DFT results

Q: What does PET-OMat-S (machine-learned potential) give for Pd3Au2CuSn6 (P-3m1)?
A: The cell volume per atom is 21.4 A^3/atom.

Q: What does DFT-PBEsol give for Nb3Al5 (Pmmm) (+0.75% biaxial strain in the (001) plane)?
A: The a is 3.865 Å, the b-axis length is 4.052 Å, the unit-cell parameter c is 8.251 Å, the density is 5.316 g/cm^3, the avg. NN distance rNN is 2.752 Å and the minimum first-shell distance around Al is 2.705 Å.

Q: What does PET-OMat-S (machine-learned potential) give for MnVCS (P3m1) (+1.2% biaxial strain in the (0001) plane)?
A: The cell volume per atom is 11.4 A^3/atom.

When ZnSiO3 (phase not stated) is measured, the formation enthalpy is -1260 kJ/mol (298 K).
Task: estimate the DFT (LDA) result for ZnSiO3 (Ibam) (started as Ibam).
Answer: ΔHf -2.44 eV/atom

Task: estimate the DFT-PBEsol result for Ni3Sn2Sb2 (Cm) (-1.5% biaxial strain in the (001) plane).
Answer: first-shell Ni bond distance (max.) 2.819 Å and ε⊥ (normal to the (001) plane) 1.526 %

Task: estimate the PET-OMat-S (machine-learned potential) result for La2GaAl2As (Imm2) (+1.6% biaxial strain in the (001) plane).
Answer: cell volume per atom 24.4 A^3/atom

Task: estimate the PET-MAD-S 1.6 (machine-learned potential) result for Sn2Sc2SeTe4 (Cm).
Answer: ΔHf -0.93 eV/atom

Task: estimate the MACE-MPA-0 (machine-learned potential) result for Si3P4 (Fd-3m).
Answer: ΔHf -0.02 eV/atom

Task: estimate the DFT (LDA) result for ReTe2 (P-3m1).
Answer: cell volume per atom 23.6 A^3/atom

Task: estimate the DFT-PBEsol result for MnSnNP (P3m1) (+0.5% uniaxial strain along [1-100]).
Answer: cell volume per atom 16.1 A^3/atom

Task: estimate the PET-OMat-S (machine-learned potential) result for Na9Ga4 (Cmcm).
Answer: ΔHf -0.01 eV/atom

Task: estimate the DFT-PBE result for Ni3AgCu2Sn2 (Cmmm).
Answer: calculated bandgap energy 0.00 eV

Q: What does DFT-r2SCAN give for SnWO5 (Cc) (at 2 GPa)?
A: The cell volume per atom is 11.8 A^3/atom.

Task: estimate the rev-vdW-DF2 result for SnReSe4 (P2/m) (at 1.5 GPa).
Answer: first-shell Re bond distance (max.) 2.538 Å and relative volume variation -4.349 %

Task: estimate the DFT-PBEsol result for L12 Ni3Fe (Pm-3m).
Answer: lowest ω_opt(Γ) (< 0 if imaginary) 209.7 cm⁻¹

Q: What does DFT-PBEsol give for Ca2FeNiO6 (P4/mmm)?
A: The density of states within about 0.2 eV of the Fermi energy is 0.493 states/eV per atom, the degree of spin polarisation around EF is -34.82 % and the largest local magnetic moment (spin contribution) is 2.518 Bohr magnetons.